{"formula": "orthorhombic Sr₄SiGeO₈", "sg": "F222, #22", "xc": "optPBE-vdW", "remark": "doubtful: it includes the strain energy of another functional's geometry", "Sr₂GeO₄–Sr₂SiO₄ mixing energy (Fddd endmembers as reference) [meV atom⁻¹]": 3.700}